## quartz (silica) (P3_221, no. 154)
DFT-LDA results
structural energy difference relative to the C2221 form: -40.91 meV atom⁻¹